Compound & Case & Functional & Remark & Result \\
\hline
hydrolysis of the Ge–Cl bond of Ge(OH)3-Cl in water & associative mechanism in pure water, 3 extra explicit H2O, alternative to the lowest-energy path found & LC-ωPBE-D3(BJ)/SMD//B3LYP-D4 & this method missed its lab check & ΔG‡(25 °C, largest rise from reactants or any earlier minimum) 31.1 kJ/mol \\
gaseous CoF2(OH)⁺ & cation of: difluoro(hydroxo)cobalt & ωB97M-V//ωB97X-D3(BJ) & a ground state's spin is unsure & GS spin multiplicity 6 \\